| Crystal | Case | Method | Remark | Result |
|---|---|---|---|---|
| initially clean GaAs(110) after adsorption of 2.2 O atoms per nm² | reaction O(g) → O(surface), 1.35 nm^2 surface supercell | r²SCAN+rVV10 | this method missed its lab check on metals; a rebuilt layer, which a real surface needn't reach | average ΔE of reaction over the coverage range from zero to the present coverage -5.39 eV |
| hexagonal 4H-SiC(11-20), initially bare, with H adsorbed at 3.7 per nm² | reaction H(g) → H(surface), 1.07 nm^2 surface supercell | RPBE//r²SCAN+rVV10 | r2SCAN+rVV10 missed its lab check on metals | average ΔE of reaction over the coverage range from zero to the present coverage -3.39 eV |
| (0001) surface of fluorinated α-Al2O3, 15.3 bridging fluorine atoms per nm², with a further 4.4 HF per nm² adsorbed | reaction HF(g) → HF(surface, split or whole), 1.37 nm^2 surface supercell | HSE06//r²SCAN+rVV10 | not checked against measurements; a rebuilt layer, which a real surface needn't reach | average ΔE of reaction over the coverage range from zero to the present coverage -0.64 eV; mean differential reaction energy over the coverage step from 2.9 per nm² to this coverage -0.78 eV |
| Br-covered Ag(111) at a coverage of 10.4 Br atoms/nm², starting from the clean surface | reaction HBr(g) → Br(surface) + 1/2 H2(g), 0.86 nm^2 surface supercell | rev-vdW-DF2//r²SCAN+rVV10 | r2SCAN+rVV10 missed its lab check; a rebuilt layer, which a real surface needn't reach | average ΔE of reaction over the coverage range from zero to the present coverage -0.73 eV |
| initially clean ZrN(100) after adsorption of 1.2 I atoms per nm² | reaction I(g) → I(surface), 0.84 nm^2 surface supercell | rev-vdW-DF2//r²SCAN+rVV10 | not checked against measurements | average ΔE of reaction over the coverage range from zero to the present coverage -3.56 eV |
| H-terminated Ge(100)-(2×1) (one H on each dimer atom) after adsorption of 18.8 O per nm² | reaction 1/2 O2(g) → O(surface), 1.28 nm^2 surface supercell | HSE06//r²SCAN+rVV10 | r2SCAN+rVV10 missed its lab check on metals; a rebuilt layer, which a real surface needn't reach | average ΔE of reaction over the coverage range from zero to the present coverage -2.58 eV; mean differential reaction energy over the coverage step from 12.5 per nm² to this coverage -2.49 eV |
| initially bare Si(111), with adatoms and rest atoms (2×2), after adsorbing 7.8 I per nm² | reaction HI(g) → I(surface) + 1/2 H2(g), 1.53 nm² cell | HSE06//r²SCAN+rVV10 | r2SCAN+rVV10 missed its lab check on metals; a rebuilt layer, which a real surface needn't reach | average ΔE of reaction over the coverage range from zero to the present coverage -1.38 eV |
| Si0.5Ge0.5(100)-p(2×2) buckled dimers + 8.2 H/nm² (adsorbed on the bare surface) | reaction 1/2 H2(g) → H(surface), 1.23 nm^2 surface supercell | rev-vdW-DF2//r²SCAN+rVV10 | r2SCAN+rVV10 missed its lab check on metals; a rebuilt layer, which a real surface needn't reach; one random arrangement of the alloy | average ΔE of reaction over the coverage range from zero to the present coverage -0.54 eV; mean differential reaction energy over the coverage step from 6.5 per nm² to this coverage -0.03 eV |